Simulation summary

## the gas-phase ion-pair formation e⁻ + OsH2 → OsH⁺ + H⁻ + e⁻
r2SCAN-D4//ωB97X-D3(BJ) results
remark: not checked against measurements
thermochemical threshold energy at 0 K: 10.50 eV

## wurtzite GaN (space group P63mc), P on N's site next to interstitial N, in its lowest form at each charge
HSE06 results
remark: not checked against measurements
lowest principal value of the elastic dipole (positive if it expands the crystal) (charge -1, Fermi level at the valence band top): 26.0 eV
middle principal value of the elastic dipole (positive if it expands the crystal) (charge -1, Fermi level at the valence band top): 27.3 eV
highest principal value of the elastic dipole (positive if it expands the crystal) (charge -1, Fermi level at the valence band top): 31.0 eV

## gaseous CH3, name: methyl radical
ωB97M-V//ωB97X-D3(BJ) results
C 2p share of the orbital emptied by vertical ionization: 99 %
root-mean-square radius of the orbital emptied by vertical ionization: 1.1 Å

## OH-terminated amorphous SiO₂ (4.1 OH nm⁻²), adsorbed product of the step O-H* + O-HfBr3* → (O)2HfBr2* + HBr (earlier: HfBr4 binds at O-H and loses Br as HBr), adsorbed at an areal density of 0.69/nm²
r2SCAN on r2SCAN+rVV10 geometries results
remark: one small patch, and a learned potential made the glass; the surface is metastable, as it has a lower form; the product may have lower forms
shift of the vacuum level by the adsorbate (relative to the adsorbate-free surface): 0.03 eV

## amorphous In-Ga-Zn oxide (In:Ga:Zn = 1:4:1), O atom (bonded to 2 In and 2 Ga; 3.34 Å from the defect) at interstitial H (charge -1; as H on metal; nearest metals In at 1.9 Å, In at 2.0 Å, Zn at 2.8 Å, In at 2.9 Å and Ga at 3.2 Å)
HSE06 on r2SCAN geometries results
remark: such values missed their lab check; a learned potential made the glass; usually not the lowest form at this charge
quadrupole coupling C_Q of ¹⁷O: -2.99 MHz

## gas-phase DI process e⁻ + Al(OAc)₃ → 2e⁻ + Al(OAc)₂⁺ + OAc
ωB97M-V//ωB97X-D3(BJ) results
remark: not checked against measurements
thermochemical threshold energy at 0 K: 11.47 eV

## Ta2N (space group P-3m1), randomly placed Ta vacancies, 3.0 per 100 lattice sites, or 5% of the Ta sites, atoms at rest, averaged over directions
PBEsol + Kubo-Greenwood results
remark: not checked against measurements
residual resistivity: 59.8 μΩ cm
residual resistivity per defect concentration: 20 μΩ cm per % of sites

## argutite (GeO₂), Zn at the Ge position (ZnGe), lowest-energy structure taken separately for each charge
r2SCAN results
remark: not checked against measurements
relaxation volume (charge -1, Fermi level at the valence band top): 5.5 Å³
relaxation volume (charge -1, Fermi level at the conduction band bottom): -2.7 Å³

## underdense amorphous InGaZnO₄ of density 5.24 g/cm³, O atom (neighbours Ga at 1.83 Å (which has 4 O), Zn at 1.90 Å (3 O), In at 2.08 Å (6 O); 2.93 Å from the defect) at an O vacancy (charge 0; the missing O was bonded to 2 Ga and 2 Zn; nearest metals Ga at 1.5 Å, Ga at 1.6 Å, Zn at 2.5 Å, Zn at 3.3 Å and Zn at 3.6 Å)
r2SCAN ΔSCF results
remark: not checked against measurements; a learned potential made the glass
core-level O 1s binding-energy shift (relative to its element's mean in the defect-free film): -0.57 eV

## amorphous HfO2 with 6.7 OH per nm², reaction O-H* + HfCl4 → O-HfCl3* + HCl at a full inhibitor layer of ethanethiol (bound by EtSH + OH* → C2H5S* + H2O; 3.3 per nm²), 1.19 nm² cell, gas at 10 Pa
transition-state theory on ωB97M-V//r2SCAN+rVV10 results
remark: not checked against measurements; from a constrained structure, not a true saddle; one patch of a glass that a learned potential made; with estimated vibrations
Arrhenius activation energy of the reaction from the adsorbed state (250 °C): 0.72 eV
log10 of the rate constant of the reaction from the adsorbed state in s⁻¹ (250 °C): 6.2
log10 of the reaction probability per collision (250 °C): 0.0

## elementary step NH₃* + F* → NH₂* + HF* on Mo(111)
harmonic transition-state theory on r2SCAN+rVV10//rev-vdW-DF2 results
remark: the same calculation in rev-vdW-DF2 missed its lab check on barriers
log10 of the backward rate constant in s⁻¹ (300 °C, per site at unit coverages): 11.3

## 180° ferroelectric domain wall lying in the (213̄0) plane of wurtzite BN, IDB* wall with one kink per 2.5 unit cells, moving by kink propagation
HSE06 on r2SCAN+rVV10 geometries results
remark: not checked against measurements
wall energy: 930.6 mJ/m²
barrier for the whole wall to move one step: 660.9 mJ/m²

## alpha-Al₂O₃, Os at the Al position (OsAl), total spin moment of 1 μB in the -2 charge state and 0 μB in the -3 charge state
r2SCAN results
remark: one charge is never the lowest (negative U); this method missed its lab check
transition level above valence band (-2/-3): 6.21 eV
transition level below conduction band (-2/-3): 0.94 eV

## (0001) surface of cobalt with one adatom, reaction Co* + 2 Htfac(g) → Co(tfac)2(g) + H2(g) (tfac = trifluoroacetylacetonate) at the added Co atom (originally bonded to 3 Co), A = 1.31 nm² per surface cell
r2SCAN+rVV10 results
remark: not checked against measurements; another spin state is close in energy
overall reaction energy per atom removed: -0.61 eV

## Y,Ga-codoped t-Hf₀.₅Zr₀.₅O₂ (P42/nmc) with 6.25% Y and 6.25% Ga on the cation sublattice and 3.12% of O sites vacant for charge compensation, zero pressure, one Hf₁₄Zr₁₄Y₂Ga₂O₆₂ SQS
r2SCAN results
remark: the same calculation in r2SCAN+rVV10 missed its lab check; the tetragonal cell is distorted, and is tetragonal only on average; the cell is held, and may deform if free
mean static permittivity (at fixed strain): 33.6
lowest principal static permittivity (at fixed strain): 21.4
middle principal static permittivity (at fixed strain): 38.2
highest principal static permittivity (at fixed strain): 41.1

## [HfCl₂(OH)₄]2− in water, octahedral, S = 0
ωB97M-V/SMD//B3LYP-D4 with no outer waters results
Wiberg bond order from Hf to Cl: 0.51
lowest Wiberg bond order from Hf to hydroxide: 0.70
highest Wiberg bond order from Hf to hydroxide: 0.75